Calculated properties

PBEsol on HSE06 geometries predicts that N on O's site next to N on O's site in bixbyite In2O3 (Ia-3) (charge +3, spin 1/2, about C1 symmetry, nucleus: In with 5 O at 2.09 to 2.20 Å and 1 N at 2.45 Å, 3.25 Å from the atom with the most spin) has a NQCC of ¹¹⁵In of 159 MHz and a spin density integrated over the atom's Voronoi cell of 0.031 electrons.
r²SCAN on HSE06 geometries gives Sn on In's site next to a vacancy of In in InGaZnO4 (P2/m) (Ga and Zn ordered in rows, charge -1, spin 1/2, on the In site with 6 O at a mean 2.19 Å and the In site with 6 O at a mean 2.19 Å, about C1 symmetry, nucleus: In with 6 O at 2.14 to 2.22 Å, 5.07 Å from the atom with the most spin) (remark: the sign means little, as η is near 1) a NQCC of ¹¹⁵In of 149 MHz.